According to CCSD(T)//ωB97X-D3(BJ), the RhF3⁺ + F + 2e⁻ channel in electron ionization of gaseous RhF4 (remark: not checked against measurements; a ground state's spin is unsure) has a 0 K thermochemical limit for the reaction of 14.24 eV. According to r2SCAN-D4//ωB97X-D3(BJ), the gas-phase dissociative electron attachment e⁻ + RuCl3(OH) → RuCl2(OH) + Cl⁻ (remark: not checked against measurements; a ground state's spin is unsure) has a 0 K thermochemical limit for the reaction of -0.90 eV. According to B2GP-PLYP-D3(BJ)//ωB97X-D3(BJ), the gas-phase dissociative electron attachment e⁻ + CuCp(CNMe) → CuCp⁻ + CNMe (CNMe: methyl isocyanide) (remark: not checked against measurements; a structure keeps a stray imaginary mode) has a 0 K thermochemical limit for the reaction of 1.58 eV. At the B2GP-PLYP-D3(BJ)//ωB97X-D3(BJ) level, the NH2⁺ + SnCl2(NH2) + 2e⁻ fragmentation channel of gas-phase SnCl2(NH2)2 under electron impact (remark: not checked against measurements) shows a 0 K thermochemical limit for the reaction of 14.07 eV.